Computed values

Task: estimate the OFR2 result for As$_{3}$Ga$_{8}$Sb$_{5}$ (I$\bar{4}$m2).
Answer: energy of mixing from GaAs and GaSb in the F-43m structure 32.82 meV/atom